First-principles data

| Formula | System | Method | Mean Ru-N bond length between added atoms and substrate [angstrom] |
|---|---|---|---|
| hcp Ru(10-10) with a N coverage of 7.6 atoms/nm², randomly deposited and annealed | mean of 2 samples, cut with its top layer 0.78 Å above the next, 92 Å² surface cell | r2SCAN | 1.96 |